DFT results

With HSE, we obtain for Li3(TeO3)(OH) [P21/m] a calculated VBM–CBM gap of 5.01 eV.
Calculations on Na2Li3AuO4 [C2/m] with HSE yield a calculated VBM–CBM gap of 3.76 eV.
Calculations on RaH2SiP4O14 [P-1] with HSE yield a calculated VBM–CBM gap of 7.68 eV.
With GW (G0W0@r²SCAN), we obtain for calcium-ferrite-type CaGa2O4 [Pnma] a calculated VBM–CBM gap of 5.70 eV.
Calculations on Ca2LaGa3 [Cmmm] with r²SCAN yield a calculated VBM–CBM gap of 0.00 eV.
With HSE, we obtain for La2CuPtO6 [P21/m] a calculated VBM–CBM gap of 2.21 eV.
With HSE, we obtain for C18H15NO6 [P-1] a calculated VBM–CBM gap of 3.65 eV.
With HSE, we obtain for InAm2SbO7 [Imma] a calculated VBM–CBM gap of 2.18 eV.
Calculations on KCaBr2Cl [Cmcm] with HSE yield a calculated VBM–CBM gap of 5.96 eV.
With r²SCAN+rVV10, we obtain for Li3YSc2Te6 [C2/m] a calculated VBM–CBM gap of 0.94 eV.
Calculations on YPdAl [P21/m] with r²SCAN yield a calculated VBM–CBM gap of 0.00 eV.
With GW (G0W0@r²SCAN), we obtain for MgZr4O9 [C2/m] a calculated VBM–CBM gap of 5.73 eV.